LiY4RhSi4 [C2/m] by DFT-r2SCAN → largest atomic moment 0.22 μB, magnetisation 0.09 T, size of the spin polarisation at Fermi level 5 %, lead of parallel spins over the best other order 0.0 meV per magnetic atom
Rb2CrCl4F2 [I4/mmm] by r2SCAN+rVV10 → largest atomic moment 1.61 μB, magnetisation 0.00 T
VO₂ (vanadium oxide) [Fd3̄m, no. 227] by DFT-PBE → largest atomic moment 0.74 μB, magnetisation 0.17 T, size of the spin polarisation at Fermi level 84 %, lead of parallel spins over the best other order 18 meV per magnetic atom
Ce₂UO₅ (cerium uranium oxide) [R3̄m, no. 166] by r2SCAN+U (remark: the magnetic order is undecided) → largest atomic moment 1.72 μB, magnetisation 0.39 T, lead of parallel spins over the best other order 0.0 meV per magnetic atom
Rb₄MnSe₃ (rubidium manganese selenide) [Cc, no. 9] by DFT-r2SCAN → largest atomic moment 4.23 μB, magnetisation 0.00 T, lead of parallel spins over the best other order -1 meV per magnetic atom
V2H(PO4) [I41/amd] by r2SCAN+rVV10 → largest atomic moment 2.02 μB, magnetisation 0.00 T, lead of parallel spins over the best other order -221 meV per magnetic atom
CrF₄ (chromium fluoride) [Fdd2, no. 43] by r2SCAN+rVV10 (remark: the magnetic order is undecided) → largest atomic moment 1.59 μB, magnetisation 0.37 T, lead of parallel spins over the best other order 0.0 meV per magnetic atom
MnPtO₃ (manganese platinum oxide) [R3̄, no. 148] by r2SCAN+U → largest atomic moment 4.09 μB, magnetisation 0.00 T, lead of parallel spins over the best other order -20 meV per magnetic atom
Ca7As3 [P63mc] by DFT-PBE → largest atomic moment 0.12 μB, magnetisation 0.12 T, lead of parallel spins over the best other order 25 meV per magnetic atom
beta-CrO(OH) [Pmn2₁, no. 31] by DFT-PBE → largest atomic moment 2.31 μB, magnetisation 0.00 T, lead of parallel spins over the best other order -29.6 meV per magnetic atom
GdHfTa₃C₅ (gadolinium hafnium tantalum carbide) [Cm, no. 8] by DFT-r2SCAN → largest atomic moment 6.84 μB, magnetisation 0.00 T, size of the spin polarisation at Fermi level 0.0 %, lead of parallel spins over the best other order -8 meV per magnetic atom
UAsN [P4/nmm, no. 129] by r2SCAN+rVV10 (remark: the magnetic order is undecided) → largest atomic moment 1.42 μB, magnetisation 0.38 T, size of the spin polarisation at Fermi level 83 %, lead of parallel spins over the best other order 0.0 meV per magnetic atom
Mn-Pd-Ag compound Mn₄PdAg [P4/mmm, no. 123] by DFT-r2SCAN → largest atomic moment 3.97 μB, magnetisation 0.00 T, size of the spin polarisation at Fermi level 0.0 %, lead of parallel spins over the best other order -294 meV per magnetic atom
RbMnFeF6 [F-43m] by DFT-HSE06 → largest atomic moment 4.27 μB, magnetisation 0.00 T, lead of parallel spins over the best other order -95 meV per magnetic atom
BaCo(CO3)2 [R-3] by DFT-r2SCAN → largest atomic moment 2.59 μB, magnetisation 0.00 T
RbGd₃Cu₂O₆ (rubidium gadolinium copper oxide) [R3̄m, no. 166] by DFT-PBE → largest atomic moment 6.79 μB, magnetisation 0.00 T, lead of parallel spins over the best other order -7 meV per magnetic atom
MnTi₂O₅ (manganese titanium oxide) [Cmcm, no. 63] by DFT-PBE → largest atomic moment 3.81 μB, magnetisation 0.00 T, lead of parallel spins over the best other order -38 meV per magnetic atom
V2F9 [P1] by r2SCANh → largest atomic moment 0.68 μB, magnetisation 0.08 T, lead of parallel spins over the best other order 0.0 meV per magnetic atom
EuBiO2Br2 [P4mm] by r2SCAN+rVV10 (remark: the magnetic order is undecided) → largest atomic moment 6.04 μB, magnetisation 0.57 T, size of the spin polarisation at Fermi level 97 %, lead of parallel spins over the best other order 1 meV per magnetic atom
LiAc₂OsO₆ (lithium actinium osmium oxide) [P2₁/c, no. 14] by DFT-r2SCAN → largest atomic moment 1.33 μB, magnetisation 0.00 T, lead of parallel spins over the best other order -36 meV per magnetic atom
K2MnBr5 [P4/mmm] by r2SCAN+U → largest atomic moment 4.11 μB, magnetisation 0.17 T, size of the spin polarisation at Fermi level 100 %, lead of parallel spins over the best other order 9 meV per magnetic atom
Na3BiOsVO8 [P1] by DFT-r2SCAN → largest atomic moment 1.28 μB, magnetisation 0.00 T, lead of parallel spins over the best other order -13 meV per magnetic atom
MnVO₄ (manganese vanadium oxide) [P2₁/c, no. 14] by DFT-r2SCAN → largest atomic moment 2.65 μB, magnetisation 0.81 T, size of the spin polarisation at Fermi level 100 %, lead of parallel spins over the best other order 5.7 meV per magnetic atom
LiCo₂AlO₄ (lithium cobalt aluminum oxide) [Pmn2₁, no. 31] by r2SCAN+U → largest atomic moment 2.48 μB, magnetisation 0.00 T, lead of parallel spins over the best other order -28 meV per magnetic atom
MnWCl₅ (manganese tungsten chloride) [C222₁, no. 20] by r2SCAN+U → largest atomic moment 4.39 μB, magnetisation 0.00 T
Mn₄NBr₅ [P31m, no. 157] by r2SCAN+U+rVV10 → largest atomic moment 3.94 μB, magnetisation 0.00 T, lead of parallel spins over the best other order -112 meV per magnetic atom
K₃Fe₅S₉ (potassium iron sulfide) [P3̄m1, no. 164] by r2SCAN+rVV10 → largest atomic moment 3.71 μB, magnetisation 0.00 T, size of the spin polarisation at Fermi level 0.0 %, lead of parallel spins over the best other order -314 meV per magnetic atom
Ag₇Ni₂Cl₁₁ (silver nickel chloride) [C2/m, no. 12] by r2SCAN+U (remark: the magnetic order is undecided) → largest atomic moment 1.67 μB, magnetisation 0.11 T, lead of parallel spins over the best other order 0.0 meV per magnetic atom
Mg3CoNi2 [Fd-3m] by DFT-r2SCAN → largest atomic moment 1.93 μB, magnetisation 0.00 T, size of the spin polarisation at Fermi level 0.0 %, lead of parallel spins over the best other order -7 meV per magnetic atom
Gd3PdAl5 [P-62m] by DFT-PBE → largest atomic moment 7.03 μB, magnetisation 0.43 T, size of the spin polarisation at Fermi level 1 %, lead of parallel spins over the best other order -9 meV per magnetic atom
BaPd(CO₃)₂ [R3̄, no. 148] by DFT-r2SCAN (remark: the magnetic order is undecided) → largest atomic moment 1.36 μB, magnetisation 0.17 T, lead of parallel spins over the best other order 0.0 meV per magnetic atom
Rb₂NaOsO₆ (rubidium sodium osmium oxide) [Imm2, no. 44] by DFT-r2SCAN → largest atomic moment 0.50 μB, magnetisation 0.00 T, lead of parallel spins over the best other order -1 meV per magnetic atom